{"compound": "non-crystalline Nb2O5", "system": "one Kr atom, at one cell's bottleneck, in a ring of 6 Nb and 6 O atoms, centred 2.06 Å from the nearest atom of the undisturbed glass, closest contact Kr to O 2.77 Å", "method": "r2SCAN on r2SCAN+rVV10 geometries", "remark": "not checked against measurements; a learned potential made the glass; bonds of the glass change", "gas permeation barrier, taken as the maximum insertion energy along the easiest path through the glass with respect to the free gas [eV]": 1.65, "diffusion barrier (highest point on the lowest-barrier path through the glass, relative to the lowest-energy site) [eV]": 1.64}
{"compound": "individual Ni adatom on Rh(111) at +1.5% (tensile) in-plane biaxial strain", "method": "transition-state theory on RPBE with PBEsol's prefactor", "remark": "not checked against measurements", "hopping rate per path in the easiest direction at 25 °C [s⁻¹]": 7.1e+09, "hopping rate per path in the easiest direction at 100 °C [s⁻¹]": 2.4e+10, "hopping rate per path in the easiest direction at 250 °C [s⁻¹]": 9.2e+10}
{"compound": "the gas-phase dissociative ionization e⁻ + ScH(NMe2)2 → ScH(NMe2) + NMe2⁺ (rearranged) + 2 e⁻", "method": "CCSD(T)//ωB97X-D3(BJ)", "remark": "not checked against measurements", "reaction threshold energy from thermochemistry at 0 K [eV]": 9.78}
{"compound": "nitrogen substituting for oxygen together with added fluorine near the amorphous HfO2/amorphous In2O3 interface", "system": "5.5 Å into the amorphous In2O3 from interface 1", "method": "HISS", "remark": "one site in one model; one charge is only metastable; the glass itself may hold the carrier; includes a wider rearrangement of the stack; an unsure charge correction; its depth differs with its charge; the same calculation in HSE06 missed its lab check", "Fermi level above the amorphous In2O3 VBM at which charge states +6 and +5 have equal formation energy [eV]": 3.21}
{"compound": "the reaction Ir(acac)3* → Ir(acac)2* + acac* on Ir(211) precovered with 1.1 acac per nm²", "system": "1.82 nm² cell, acac: acetylacetonate", "method": "harmonic transition-state theory on RPBE//rev-vdW-DF2", "remark": "any barrier to entering the layer is left out; DFT didn't follow the whole path; may be too fast, as any rise to the separated fragments isn't counted", "log₁₀ of the reaction probability per gas-surface collision at 300 °C, without blocking by the layer": -28.8}
{"compound": "NH-terminated TiN(111) (1 ML of NH on the sites of the next N layer)", "system": "Al atom (in C4H10AlO; bonded to O and C, and to 2 N of the surface) of the adsorbed product of the step N-H* + AlMe2(OiPr) → N-AlMe(OiPr)* + CH4, coverage 1.08 per nm²", "method": "r2SCAN ΔSCF on r2SCAN+rVV10 geometries", "remark": "not checked against measurements; an idealized termination; the product may have lower forms; the hole is probably overscreened in this small cell", "core-level Al 2p3/2 binding-energy shift (relative to Al bonded to O and 2 C in gaseous AlMe2(OiPr), after adding the adsorbate-free surface's work function) [eV]": -3.58, "final-state (screening) part of the Al 2p3/2 shift (relative to Al bonded to O and 2 C in gaseous AlMe2(OiPr), after adding the adsorbate-free surface's work function) [eV]": -2.25}
{"compound": "molybdenum phosphide", "space_group": "P-6m2, no. 187", "system": "palladium diffusing by the vacancy mechanism, on Mo's site, paired with a vacancy of Mo", "method": "r2SCAN meta-GGA", "remark": "a structure wasn't relaxed in its final electronic state", "palladium Bader net charge in the minimum-energy state [e]": -0.01, "m_Pd, lowest-energy state [μB]": 0, "relaxation volume in the lowest-energy state [Å^3]": 0.0, "minimum Pd-P distance in the ground state [Å]": 2.49, "minimum Pd-Mo distance in the ground state [Å]": 3.17}
{"compound": "outward H diffusion at the (0001) surface of ferromagnetic Co", "system": "the most weakly bound atom of an adsorbed layer of 10.5 H atoms/nm² (5 per cell), with the others left on the surface, from its most stable site 2.15 to 4.3 Å deep to that up to 2.15 Å deep", "method": "r2SCAN+rVV10 on rescaled rev-vdW-DF2 geometries", "remark": "not checked against measurements", "overall barrier height excluding zero-point energy [eV]": 0.75}
{"compound": "In-Ga-O in the amorphous phase (In:Ga at. ratio 1:1)", "system": "O atom (neighbours Ga at 1.87 Å (which has 4 O), In at 2.00 Å (4 O), In at 2.25 Å (5 O); 2.16 Å from the defect) at an O vacancy (charge +2; the missing O was bonded to 3 In and 1 Ga; nearest metals In at 2.3 Å, Ga at 2.4 Å, In at 2.6 Å, In at 2.8 Å and In at 3.8 Å)", "method": "LAK with a full core hole on r2SCAN geometries", "remark": "such values missed their lab check; a learned potential made the glass", "O K-edge absorption onset shift relative to the same atom without the defect [eV]": -0.97, "shift in the center of gravity of the O K-edge absorption relative to the same atom without the defect [eV]": -0.37}
{"compound": "Cl transfer from adsorbed MoOCl to the Mo/Si-terminated tetragonal MoSi2(110) surface to give MoO* and Cl*", "method": "r2SCAN+rVV10//rev-vdW-DF2", "remark": "this method puts whole depositions too far uphill", "reaction energy for separately adsorbed reactants and products [eV]": 1.41}
{"compound": "diamond (carbon)", "system": "substitutional tungsten atom, charge +2, W relaxed off the site, no free-carrier scattering, 1e20 defects/cm³", "method": "r2SCAN + T-matrix and Boltzmann transport", "remark": "this method missed its lab check on dopants that give free carriers", "mean phonon-defect scattering rate at 4 THz (force-constant perturbation only) [ns⁻¹]": 0.42, "mean phonon-defect scattering rate at 6 THz (force-constant perturbation only) [ns⁻¹]": 2.2, "mean phonon-defect scattering rate at 8 THz (force-constant perturbation only) [ns⁻¹]": 7.5, "mean phonon-defect scattering rate at 12 THz (force-constant perturbation only) [ns⁻¹]": 55, "mean phonon-defect scattering rate at 16 THz (force-constant perturbation only) [ns⁻¹]": 200, "mean phonon-defect scattering rate at 24 THz (force-constant perturbation only) [ns⁻¹]": 170}
{"compound": "gaseous Zr(GeH3)(NMe2)3", "system": "name: tris(dimethylamido)(germyl)zirconium", "method": "ωB97M-V without VV10//ωB97X-D3(BJ)", "permanent electric dipole moment [D]": 4.43}
{"compound": "bare hexagonal La2O3(0001)", "system": "ordered monolayer of the carboxylic acid C19H38O2 (R-COOH → RCOO* + H*, R = octadecyl, H* on a surface anion), 3.74 molecules per nm², 2 per cell", "method": "optB88-vdW on rev-vdW-DF2 geometries", "remark": "not checked against measurements; includes a rearrangement of the surface", "average reaction energy per adsorbate (uncoated surface and gas as reference, negative = favourable) [eV]": -4.14}
{"compound": "Al(CH3)ClF* → Al(CH3)F* + Cl* on D0₂₃-ZrAl3(110), Al-terminated", "method": "rev-vdW-DF2", "dTS(Al-Cl), breaking bond [Å]": 3.05, "rigid-slab imaginary frequency at the first-order saddle point, given as a positive number [cm⁻¹]": 73, "net QTAIM charge on the adsorbate in the transition state [e]": -1.26, "ΔZPE‡ (forward) [eV]": -0.01}
{"compound": "reaction Cu(hfac)2(g) + 7/3 Al(C2H5)3(g) → CuAl2(s) + 1/3 Al(C2H5)2(hfac)(g) + CF2CCHCCF(g) + 19/3 C2H4(g) + 10/3 CO(g) + 7 HF(g)", "system": "hfac: hexafluoroacetylacetonate", "method": "ωB97M(2) with measured sublimation enthalpies and rev-vdW-DF2's formation energy of the solid", "remark": "the same calculation in ωB97M-V missed its lab check", "heat of reaction at 298 K (ΔH) [eV]": 7.25}
{"compound": "α-cristobalite SiO2(101) with 4.9 single silanols per nm²", "system": "band of the O-H stretch of hydrogen-bonded OH bonded to Mo (one mode per cell) at the reacting site after the step O-MoOCl3* + H2O → O-MoOCl2(OH)* + HCl (earlier: MoOCl4 binds at O-H and loses Cl as HCl), 1.6 nm² cell", "method": "GGA-PBEsol", "remark": "such values missed their lab check in r2SCAN+rVV10; the product may have lower forms", "harmonic wavenumber [cm⁻¹]": 2814}
{"compound": "otherwise H-covered Si(110)", "system": "band of the symmetric Si-Cl stretch of Cl bonded to Si (one mode per cell) at the reacting site after the step SiHCl3(g) → SiHCl2* + Cl* (at two bonded surface atoms (bare Ge and bare Ge)), 1.3 nm² cell", "method": "GGA-PBEsol", "remark": "the product may have lower forms", "harmonic wavenumber [cm⁻¹]": 509}
{"compound": "bare cubic TaN(100), distorted", "system": "C atom (bonded to 2 H, N and C; one of 4 alike) of intact adsorbed SiH2(NEt2)2, coverage 0.65 per nm²", "method": "r2SCAN ΔSCF on r2SCAN+rVV10 geometries", "remark": "not checked against measurements; the thin slab distorts; the surface is metastable, as it has a lower form; the slab is probably too thin, so it may be 0.4 eV off; the hole is probably overscreened in this small cell", "core-level C 1s binding-energy shift (relative to C bonded to 2 H, N and C in gaseous SiH2(NEt2)2, after adding the adsorbate-free surface's work function) [eV]": -1.05, "final-state (screening) part of the C 1s shift (relative to C bonded to 2 H, N and C in gaseous SiH2(NEt2)2, after adding the adsorbate-free surface's work function) [eV]": -1.88}
{"compound": "gas-phase formation of GeClI3 and HCl from GeCl2I2 and HI by protonolysis", "method": "ωB97X-D3(BJ)", "length of the first reactant's germanium–chlorine bond undergoing reaction [Å]": 2.12, "Ge–Cl Mayer bond order in the first reactant (reacting bond)": 1.08, "Ge Hirshfeld charge (first reactant) [e]": 0.31, "reacting H-I bond distance in reactant 2 [Å]": 1.61, "MBO of the reacting H–I bond in reactant 2": 0.99}
{"compound": "c-boron nitride", "system": "pair made of substitutional carbon on the nitrogen site and substitutional magnesium on the boron site, charge -1, spin 1/2, about C3v symmetry, nucleus: B with 4 N at 1.54 to 1.57 Å, 3.73 Å from the atom with the most spin, mean of 3 alike", "method": "DD-PBE0 on HSE06 geometries", "a_iso(¹¹B) [MHz]": 6.44, "A_dip(¹¹B) (A∥ = A_iso + 2A_dip) [MHz]": 1.38, "¹¹B nuclear quadrupole coupling eQV_zz/h [MHz]": -0.19, "Voronoi atomic spin population ρ [electrons]": 0.009}
{"compound": "Ga-Zn-O in the amorphous phase (Ga:Zn at. ratio 2:1)", "system": "O atom (bonded to 2 Ga and 1 Zn at 1.83 to 1.99 Å), defect-free, quenched sample 6", "method": "r2SCAN with semicore states", "remark": "such values missed their lab check; a learned potential made the glass", "C_Q(¹⁷O) [MHz]": 5.92}
{"compound": "Sc segregated to the coincidence interface between Cu(111) and Ru(0001)", "system": "one solute atom per 0.72 nm², matched at 13:12 surface cells, rotated by 16.1°, Ru strained by -2.7% and -2.7%", "method": "GGA-PBEsol", "remark": "the same calculation in r2SCAN missed its lab check; an idealized interface, with no sites tried inside the Ru; the conductor would break within itself first", "Rice-Wang change in work of separation per solute atom, solute on the Cu fracture surface (negative if embrittling) [eV]": 0.15}
{"compound": "tantalum disilicide", "space_group": "P6_222, no. 180", "system": "one H atom captured by the Si monovacancy, H next to 2 Ta and 2 Si", "method": "r2SCAN meta-GGA", "smallest ħω of the three localized H modes in a rigid host lattice [meV]": 61, "intermediate ħω of the three localized H modes in a rigid host lattice [meV]": 128, "vibrational quantum hν of H in a rigid host (stiffest of three modes) [meV]": 148}
{"compound": "individual Au adatom at the Ru(0001) B-step with triangular microfacets", "method": "transition-state theory on PBEsol", "remark": "the same calculation in r2SCAN+rVV10 missed its lab check on barriers", "step-down hop rate per path at 25 °C [s⁻¹]": 68000, "step-down hop rate per path at 100 °C [s⁻¹]": 1.9e+06, "step-down hop rate per path at 250 °C [s⁻¹]": 8.2e+07, "step-down hop rate per path at 400 °C [s⁻¹]": 6.7e+08}